formula & space group & functional & unscreened plasma energy of free electrons [eV] & least unscreened plasma energy over polarisations [eV] & plasmonic quality −ε1/ε2 at 633 nm & sunlight absorbed by an opaque piece [%] & daylight through a 10 nm film [%] & width of hyperbolic range [eV] \\
\hline
Ag$_7$Au$_3$Sb & P3m1, no. 156 & r²SCAN & 4.96 & 4.55 & 1.3 & 27 & 35 & 0.00 \\